Calculated properties

| Formula | Symmetry | System | Theory | Remark | Result |
|---|---|---|---|---|---|
| Nb3CN2 | C2/m | - | LDA | - | density of states within about 0.4 eV of the Fermi level 0.429 states/eV per atom |
| rock salt indium monoantimonide | Fm-3m | - | WC | - | density of states within about 0.4 eV of the Fermi level 0.606 states/eV per atom |
| CoAg2Al | P3m1 | ↑↓↑↓ spin stacking of (0001) planes | GGA-PBE | - | density of states within about 0.4 eV of the Fermi level 0.660 states/eV per atom; largest spin moment on one atom 1.259 μB; energy relative to the ferromagnetic start -1.34 meV per Co atom |
| CoAgGa | P3m1 | no spin | vdW-DF-cx | - | density of states within about 0.4 eV of the Fermi level 0.966 states/eV per atom; energy relative to the ferromagnetic start 50.32 meV per Co atom |
| ordered Zr0.5Hf0.5Pb | Pmma | - | LDA | - | density of states within about 0.4 eV of the Fermi level 0.506 states/eV per atom |
| VW2CN2 | P3m1 | at 2 GPa | GGA-PBEsol | - | density of states within about 0.4 eV of the Fermi level 0.543 states/eV per atom |
| AgCuAs2S2 | Pmn21 | biaxially strained by -2% in the (010) plane | TPSS | - | density of states within about 0.4 eV of the Fermi level 0.075 states/eV per atom |
| Hf2TiMoO8 | Cm | - | PW91 | doubtful: a missing or small moment may come from starting with too little spin, or none | density of states within about 0.4 eV of the Fermi level 0.454 states/eV per atom |
| RuCo3NiSi10 | Imm2 | +3% biaxial strain in (001), no Poisson relaxation | GGA-PBEsol | - | density of states within about 0.4 eV of the Fermi level 0.411 states/eV per atom; energy relative to the unstrained cell 28.25 meV/atom; mean in-plane stress, positive in tension 10.72 GPa |
| HfCoNiSi2 | F222 | I-4m2 order | GGA-PBE | - | density of states within about 0.4 eV of the Fermi level 0.639 states/eV per atom; spin polarisation near the Fermi level 1.32 %; largest spin moment on one atom 0.244 μB |
| NbWTi2O8 | Imm2 | - | r²SCAN | - | density of states within about 0.4 eV of the Fermi level 0.583 states/eV per atom |
| Hf3ZrTi2N6 | Pm | +1.5% biaxial strain in (001), no Poisson relaxation | GGA-PBE | - | density of states within about 0.4 eV of the Fermi level 0.384 states/eV per atom; energy relative to the unstrained cell 8.662 meV/atom; mean in-plane stress, positive in tension 8.224 GPa |